First-principles data

## Ru(C6H6)(chd) adsorbed on Ru/Si-terminated CsCl-type RuSi(110), chd: 1,3-cyclohexadiene
rev-vdW-DF2 results
remark: this method missed its lab check on binding energies
G_ads (harmonic), 10 Pa, 200 °C: 0.51 eV
G_ads (harmonic), 10 Pa, 300 °C: 0.79 eV
G_ads (harmonic), 10 Pa, 400 °C: 1.06 eV

## clean (110) surface of molybdenum, C atom (bonded to 3 H and Al; one of 2 alike) of intact adsorbed AlMe2Cl, adsorbate coverage of 0.89 per nm²
RPBE ΔSCF on r2SCAN+rVV10 geometries results
remark: not checked against measurements; at best metastable, as a reacted form is lower
ΔBE(C 1s) vs. C bonded to 3 H and Al in AlMe2Cl(g) (adsorbate-free surface work function added): -1.92 eV

## amorphous HfO2 with 6.7 OH/nm², tetrakis(dimethylamido)hafnium adsorbed on a full inhibitor layer of 1,2,4-triazole (bound by triazole + OH* → C2H2N3* + H2O; 4.2 per nm²), 1.19 nm² surface unit cell, gas-phase pressure of 10 Pa
transition-state theory on HSE06-D3(BJ)//r2SCAN+rVV10 results
remark: not checked against measurements; one patch of a glass that a learned potential made; with estimated vibrations
lg θeq for molecular adsorption at 250 °C, with no reactions considered: -5.7

## aqueous cleavage of the Hf-O bond of Hf(OH)3-OHf(OH)3 (a cluster model of HfO2) by oxalic acid, 3 added explicit waters, c(etchant) = 1 mol/L, via initial addition of the new group to the metal
ωB97M-V/SMD//B3LYP-D4 results
remark: this method missed its lab check; includes the metal's uptake of water; the metal may hold too few waters; forms with a further bridge, which can be much lower, were left out
reactant complex (RC) electronic energy relative to infinitely separated reactants: -191.7 kJ mol⁻¹
ΔE‡_el (separated reactants → TS1, Hf-O bond formation): -179.1 kJ mol⁻¹
ΔEel(INT1, bond intact, new non-aqua ligand on the metal) vs. separated reactants: -221.3 kJ mol⁻¹
ΔE‡_elec (separated reactants → TS2, Hf–O bond formation): -186.9 kJ mol⁻¹
relative electronic energy of intermediate 2 with the bond uncleaved and a new ligand other than water at the metal center (separated reactants = 0): -247.4 kJ mol⁻¹
E_elec(PC) rel. to isolated reactants: -212.4 kJ mol⁻¹

## reactant complex of the gas-phase ligand exchange Ir(C2H4)2Cp + Al(CH3)3 → Ir(C2H4)2(CH3) + Al(CH3)2Cp, spin multiplicity 1
PW6B95-D3(BJ)//ωB97X-D3(BJ) results
remark: not checked against measurements
ΔH_298 with respect to the isolated reactants: -59.5 kJ mol⁻¹

## neutral Ag atom interacting with a neutral I atom in vacuum, lowest-energy electronic solution found, vs. two non-interacting atoms
scalar-relativistic ωB97M-V results
remark: not checked against measurements
potential energy of interaction with the atoms 0.8 Å apart: 700.6 eV
potential energy of interaction with the atoms 0.9 Å apart: 447.7 eV
potential energy of interaction with the atoms 1 Å apart: 284.1 eV
potential energy of interaction with the atoms 1.1 Å apart: 179.6 eV
potential energy of interaction with the atoms 1.2 Å apart: 113.9 eV
potential energy of interaction with the atoms 1.3 Å apart: 72.68 eV

## boron-doped wurtzite GaN (20.8% of cation sites), stress-free, single Ga38B10N48 special quasirandom structure, collective polarization reversal through the hexagonal-BN-like intermediate
r2SCAN results
remark: not checked against measurements
polarization reversal barrier: 391.5 meV per formula unit
ΔE between final and initial polarization states, E_final − E_initial, with dopants kept on their original sites: 8.7 meV per formula unit

## InGaZnO4 (space group P2/m, #10), complex formed by a vacancy on the In sublattice and a vacancy on the O sublattice, cation-ordered phase, lowest-total-energy configuration at each defect charge
HSE06 results
remark: not checked against measurements
E_f(strained) − E_f(unstrained) for q = -1 at EF = E_VBM, hydrostatic ΔV/V0 = -1.5%: 38 meV
E_f(strained) − E_f(unstrained) for q = -1 at EF = E_VBM, hydrostatic ΔV/V0 = +1.5%: -60 meV
change in defect formation energy at -2% biaxial strain in the (001) plane for charge state -1, with the Fermi level at the VBM: -150 meV
change in defect formation energy at +2% biaxial strain in the (001) plane for charge state -1, with the Fermi level at the VBM: -50 meV
formation energy relative to the unstrained crystal at -1% strain under [100] uniaxial stress, charge -1, Fermi energy at the valence band edge: -48 meV
formation energy relative to the unstrained crystal at +1% strain under [100] uniaxial stress, charge -1, Fermi energy at the valence band edge: 36 meV

## O vacancy with added F near the amorphous Al2O3/amorphous InGaZnO4 interface, 2.0 Å from interface 2 on the amorphous Al2O3 side
HISS results
remark: one site in one model; not checked against measurements
binding energy Eb referenced to an isolated F atom, positive for a bound state, with the defect charge unchanged at +1: 7.69 eV

## (2×1) phase of H-covered Si(001), reaction BCl3(g) + H* → BCl2* + HCl(g) (exchange with a surface group; the two bonds swap partners) at a surface Ge atom next to Ge, 2.36 nm² surface cell
HSE06-D3(BJ)//r2SCAN+rVV10 results
remark: not checked against measurements
Ea from the adsorbed state: 1.38 eV
ETS relative to separated reactants: 1.03 eV
reverse barrier from the adsorbed products: 0.82 eV
overall kinetic barrier for reaction and desorption (largest cumulative climb between any state and a later one): 1.38 eV

## BHI2(a) → BI2(a) + H(a) on the Cu(111) facet
harmonic transition-state theory on optB88-vdW//rev-vdW-DF2 results
remark: the same calculation in rev-vdW-DF2 missed its lab check on barriers; only an estimate, as no saddle converged
log10(k1/s⁻¹), forward step, T = 200 °C: 12.9
log10(k1/s⁻¹), forward step, T = 300 °C: 12.9
log10(k1/s⁻¹), forward step, T = 400 °C: 12.9
log10 of the reverse rate constant in s⁻¹ at 300 °C, per site at unit coverages: 9.0
log10 of the reactive sticking probability at 300 °C: 0.0

## gas-phase reaction SnH3(NEt2) → SnH4 + EtN=CHMe
r2SCAN-D4//PBE0-D3(BJ) results
remark: not checked against measurements
enthalpy of reaction at 298 K: 56.0 kJ mol⁻¹

## Σ53 (6-41)[11-2] symmetric tilt grain boundary in diamond-cubic Si
PBEsol results
remark: not checked against measurements; may depend on the cell's size
GBE (grain boundary energy): 0.472 J m-2

## the gas-phase dissociative ionization e⁻ + Ni(CO)3(NMe3) → Ni(CO)3 + NMe3⁺ + 2 e⁻
PBE0-D3(BJ)//ωB97X-D3(BJ) results
remark: not checked against measurements
reaction threshold energy from thermochemistry at 0 K: 8.28 eV

## amorphous In-Zn-O with In:Zn = 5:1, O atom (bonded to 3 In; to 4 In without the defect; 1.83 Å from the defect) at an O vacancy (charge +2; the missing O was bonded to 4 In; nearest metals In at 2.1 Å, In at 2.2 Å, In at 2.3 Å, In at 2.3 Å and In at 3.4 Å)
r2SCAN results
remark: not checked against measurements; a learned potential made the glass; includes a lasting rearrangement of the glass; without the cell's charged background, about 0.2 eV higher per unit of positive charge; with the core hole its sign may differ
initial-state O 1s core-level binding energy shift relative to the O average in the defect-free film: 0.32 eV
O 1s binding energy shift in the initial-state approximation, relative to the same atom without the defect: 0.34 eV

## the reaction BH2Cl* → BH2* + Cl* on W(110)
harmonic transition-state theory on r2SCAN+rVV10//rev-vdW-DF2 results
remark: the same calculation in rev-vdW-DF2 missed its lab check on barriers
log10(k1/s⁻¹), forward step, T = 200 °C: 11.3
log10(k1/s⁻¹), forward step, T = 300 °C: 11.7
log10(k1/s⁻¹), forward step, T = 400 °C: 11.9
log10 of the reverse rate constant in s⁻¹ at 300 °C, per site at unit coverages: 2.1
log10 of the reactive sticking probability at 300 °C: 0.0

## reaction NiH(tmeda)Cl* → Ni(tmeda)Cl* + H* on Al/Ni-terminated NiAl(110), tmeda: tetramethylethylenediamine
r2SCAN+rVV10//rev-vdW-DF2 results
remark: this method puts whole depositions too far uphill
reaction energy with each species adsorbed separately: 0.10 eV

## Ga2O3 in the amorphous state, O atom (bonded to 3 Ga; 3.99 Å from the defect) at interstitial H (charge -1; as a hydroxyl; nearest metals Ga at 2.6 Å, Ga at 2.6 Å, Ga at 2.8 Å, Ga at 2.9 Å and Ga at 3.1 Å)
r2SCAN results
remark: not checked against measurements; a learned potential made the glass; metals trap two of the electrons, and in HSE06 such forms are almost never as stable as charge +1; includes a lasting rearrangement of the glass; without the cell's charged background, about 0.2 eV higher per unit of positive charge; with the core hole its sign may differ
initial-state O 1s core-level binding energy shift relative to the O average in the defect-free film: -0.39 eV
O 1s binding energy shift in the initial-state approximation, relative to the same atom without the defect: 0.06 eV

## 4H-SiC (space group P63mc, #186), interstitial Ni atom, spin-polarized, total moment 1 μB at charge state +1 and 0 μB at charge state 0
r2SCAN results
remark: such values missed their lab check
PL FWHM (0 K, electron capture, initial charge +1): 0.36 eV

## TiN (space group Fm-3m, #225), interstitial Co diffusion
r2SCAN results
remark: not checked against measurements
3D migration barrier: 1.13 eV
formation energy of the highest transition state for Co migration, referenced to bulk Co: 7.29 eV

## a-SiO2 with a surface fluorine concentration of 4.1 at./nm², etch step (*O)2SiF2 + CF2(g) → (*O)SiF2-CF2-*O (CF2 inserting into the Si-O back bond), cleaving the 1.61 Å bond of one Si at the site, initially bound to F (1.56, 1.58 Å) and O (1.60, 1.61 Å), 1.45 nm² slab cell
r2SCAN+rVV10 results
remark: this method missed its lab check on barriers; one patch of a glass that a learned potential made; one site of one small amorphous model; the surface is metastable, as it has a lower form
Ea (from the adsorbed state): 0.54 eV
TS energy relative to isolated reactants: 0.23 eV
back-reaction barrier: 0.98 eV
largest energy rise from any state to a later one on the reaction profile (overall barrier): 0.54 eV

## polar o-Hf0.5Zr0.5O2 with 6.25% of the cations replaced by Sn, zero stress, single Hf15Zr15Sn2O64 SQS, single domain, axis 1 ∥ long axis, axis 3 ∥ P (fluorite reference)
r2SCAN results
remark: not checked against measurements
piezoelectric tensor component d33: -2.7 pm/V
piezoelectric tensor component d31: -7.3 pm/V
piezoelectric tensor component d32: -1.9 pm/V
piezoelectric tensor component d15: -5.5 pm/V
piezoelectric tensor component d24: 6.1 pm/V
effective thin-film piezoelectric constant d33,f, clamped in plane, along c: -4.77 pm/V

## La-doped HfO2/SiO2 on Si(001), O atom (bonded to 2 Si at 1.61 to 1.62 Å with an angle of 125°; 2.3 Å into the amorphous SiO2 from the SiO2/HfO2 interface nearest the channel's upper face) in a stack
r2SCAN ΔSCF on HSE06 geometries results
remark: atoms' shifts narrowly missed their lab check; one small model of the interface
O 1s core-electron binding-energy shift ΔEb against the interior average of the amorphous SiO2 on the top face of the channel: -0.12 eV

## I adatom layer on the (111) face of nickel, surface cell area 0.85 nm²
RPBE//rev-vdW-DF2 results
remark: not checked against measurements
average formation energy per adsorbed species at 8.3 per square nanometre, relative to I2 in the gas phase: -0.78 eV

## amorphous In-Ga-O with In:Ga = 3:1, O atom (bonded to 3 In and 1 Ga; 2.76 Å from the defect) at interstitial H (charge -1; as a hydroxyl; nearest metals In at 2.7 Å, In at 2.7 Å, In at 2.7 Å, Ga at 2.8 Å and In at 3.2 Å)
r2SCAN results
remark: not checked against measurements; a learned potential made the glass; metals trap two of the electrons, and in HSE06 such forms are almost never as stable as charge +1; includes a lasting rearrangement of the glass; without the cell's charged background, about 0.2 eV higher per unit of positive charge; with the core hole its sign may differ
initial-state O 1s core-level binding energy shift relative to the O average in the defect-free film: 0.75 eV
O 1s binding energy shift in the initial-state approximation, relative to the same atom without the defect: 0.43 eV

## a free-standing (100) film of 6 cation layers cut from antipolar orthorhombic (Pbca) ZrO2, indexed on a 10.1 × 5.3 × 5.1 Å cell, with 3 H2O taken up on each face per 27 Å² cell
r2SCAN+rVV10 results
remark: not checked against measurements
Bader charge averaged over surface H2O species that bind no cation: 0.00 e

## trisilylamine adsorbed on hydroxylated anatase TiO2(001), with 4.7 terminal OH per nm², coverage 0.78 × 10¹⁴ cm⁻², molecular state
ωB97M-V//r2SCAN+rVV10 results
remark: not checked against measurements; the real surface's reconstruction is left out
ΔE_ads (negative means binding): -0.80 eV

## solid VOF3, layered structure, space group P21/c, 4 formula units per primitive cell
rev-vdW-DF2 results
remark: this method missed its lab check on differences between like compounds; melting and decomposition are ignored; the volume may be wrong, to judge by measurements; this functional's sublimation energies depend on the pseudopotentials
log10(p_vap/Pa) at -150 °C: -2.2
log10(p_vap/Pa) at -100 °C: 2.8
log10(p_vap/Pa) at -50 °C: 5.6
log10(p_vap/Pa) at 25 °C: 7.9
temperature giving 1 Torr saturation vapor pressure over the solid: 164 K

## Al-terminated D513 Pd2Al3(0001) with a flat, clean surface, cut with its top layer 1.02 Å above the next (Pd) layer, primitive surface cell
LAK + Boltzmann transport results
remark: the same calculation in r2SCAN missed its lab check on pure metals
surface diffuseness 1 − p (0 = fully specular): 0.091
resistivity increase due to surface scattering times film thickness, per surface, for thick films: 1.94 μΩ cm nm
unrelaxed 1 − p, with p the Fuchs specularity parameter (0 for specular reflection): 0.095
(ρ_film − ρ0)·t/2 for a thick film with two identical, totally diffuse surfaces: 21.38 μΩ cm nm

## clean (111) surface of rhodium, surface Rh atom (bonded to H and 9 Rh; level with the adsorbate-free surface's top heavy atom; one of 6 alike) beside reacted SiH4 (split into SiH (on Rh) and 3 × H (on Rh)), adsorbate coverage of 1.01 per nm²
r2SCAN+rVV10 results
remark: other products may be lower
Rh–H bond length: 1.88 Å
shortest Rh–Rh bond length: 2.62 Å
longest Rh–Rh bond length: 2.74 Å

## Si(GeH3)2(OH)–GeH3 in an aqueous environment, unreacted, with the bond to be attacked shown as a dash
B3LYP-D4/C-PCM results
Si–Ge distance to the leaving group: 2.399 Å

## oxygen vacancy (V_O) close to the interface between amorphous Al2O3 and amorphous SiO2, 3-coordinated site (all Al) in amorphous Al2O3, 1.2 Å away from interface 1
r2SCAN results
remark: one site in one model; a metastable level in HSE06; a nearby site is lower; a lower state of another sort isn't counted; includes a wider rearrangement of the stack; a lower structure may be missing; the same calculation in HSE06 missed its lab check
+2/+1 CTL referenced to the VBM of amorphous Al2O3: 3.00 eV